DFT results

Calculations on TiGaB (space group P-6m2) (+1% biaxial strain in the (0001) plane, other dimensions held) with OFR2 yield a DOS near E<sub>F</sub> (about ±0.2 eV) of 0.167 states/eV per atom, an average electron speed at the Fermi level of 3.090 10⁵ m/s, a ΔE vs. the undeformed cell of 3.208 meV per atom and an average in-plane stress (tensile positive) of 4.683 GPa.
Calculations on Ta<sub>6</sub>AlGa (space group Pm-3, No. 200) with MACE-MPA-0 (machine-learned potential) yield a bulk modulus B of 133 GPa.
Calculations on Hf<sub>4</sub>CO (space group P2/m, No. 10) with PBEsol yield a θ<sub>D</sub>^el of 342.4 K.
With HISS, we obtain for YLuV<sub>2</sub>O<sub>8</sub> (space group I-4m2, No. 119) a θ<sub>D</sub>^el of 474.7 K.
Calculations on PdAgN2 (space group R-3m) (on the lattice of PdAgO2) with HSE06 yield a computed energy band gap of 0.00 eV.
Calculations on TaCu<sub>2</sub> (space group I4/mmm, No. 139) with EAM (force field) yield a volume per atom of 13.5 Å³ per atom.
Calculations on NbCoMo<sub>4</sub> (space group Cmm2, No. 35) (under biaxial strain of +2.4% in the (001) plane, other dimensions fixed) with PET-MAD-S 1.6 (machine-learned potential) (remark: without LO-TO splitting) yield an ω<sub>max</sub>(Γ) of 213 1/cm.
Calculations on ZrNb3CN3 (space group Amm2) with HSE06 yield a DOS near E<sub>F</sub> (about ±0.2 eV) of 0.232 states/eV per atom.
Calculations on Mg<sub>3</sub>Y<sub>2</sub>Hf (space group P4/mmm, No. 123) with mBEEF yield a volume per atom of 25.0 Å³ per atom.
Calculations on TaZrCrRu (space group P4mm, No. 99) with PBEsol yield a formation energy per atom of -0.24 eV atom⁻¹.
Calculations on MoWSe2Te2 (space group P-6m2) with PBEsol+DMFT yield a max. long-lived d moment (PM state) of 0.042 μ_B and a largest equal-time local magnetic moment of any d shell of 1.787 μ_B.
Calculations on Lu2RuNi3 (space group R-3m) (-1.2% biaxial strain in the (10-10) plane) with HSE06 (remark: without LO-TO splitting) yield an ω<sub>max</sub>(Γ) of 286 1/cm.
Calculations on KSeO<sub>2</sub>Cl (space group P2<sub>1</sub>/m, No. 11) with PBEsol (remark: without LO-TO splitting) yield an ω<sub>max</sub>(Γ) of 883 1/cm.
With MACE-MPA-0+D3(BJ) (machine-learned potential), we obtain for Rb<sub>2</sub>K<sub>2</sub>Sr<sub>3</sub>CaAs<sub>4</sub> (space group Fmm2, No. 42) a min. optical phonon freq. at Γ (imag. as negative) of 42.47 1/cm.
Calculations on ZrTa2Rh9 (space group P-3m1) with PBEsol yield a formation energy per atom of -0.65 eV atom⁻¹.
With rMS-RPBEl, we obtain for LaCoNiAs<sub>2</sub> (space group I-4m2, No. 119) (uniaxially strained by -2% along [001]) (remark: doubtful: it relaxed to a cell whose proportions differ from the given one's by over 8%) a DOS near E<sub>F</sub> (about ±0.2 eV) of 0.533 states/eV per atom, a spin polarisation in the vicinity of the Fermi level of -16.26 %, a highest spin magnetic moment among all atomic sites of 1.294 μ_B, a ΔE vs. the undeformed cell of 1.169 meV per atom and a uniaxial stress (+ tensile, − compressive) of -0.933 GPa.
With WC, we obtain for YPd<sub>5</sub>Sn (space group P4/mmm, No. 123) a volume per atom of 17.8 Å³ per atom.
With PBEsol, we obtain for ZnAl2SeS3 (space group Cm) a volume per atom of 21.0 Å³ per atom.
With LDA, we obtain for In<sub>3</sub>AlAs<sub>2</sub>Sb<sub>2</sub> (space group Cmm2, No. 35) a formation energy per atom of -0.18 eV atom⁻¹.
Calculations on Pt<sub>2</sub>IBr<sub>3</sub> (space group P1, No. 1) with r2SCAN yield an electron effective mass m* of 1.23 m_e.
Calculations on tetragonal germania (shear strain of +4.5% between the [001] and [100] directions) with r2SCAN yield a computed energy band gap of 2.39 eV. In the lab, unstrained GeO2 (rutile, P42/mnm) shows a band gap of 4.68 eV.
With HISS, we obtain for Ba<sub>3</sub>Zn<sub>2</sub>P<sub>4</sub> (space group C2/m, No. 12) (remark: without LO-TO splitting) an ω<sub>max</sub>(Γ) of 443 1/cm.
With HSE06, we obtain for Zn<sub>5</sub>Se<sub>4</sub>Te (space group I-4m2, No. 119) ((100)-plane biaxial strain: +2%) a volume per atom of 24.9 Å³ per atom.
With PBEsol, we obtain for CdAl<sub>4</sub>As<sub>4</sub>Te (space group R3m, No. 160) a min. optical phonon freq. at Γ (imag. as negative) of 27.47 1/cm.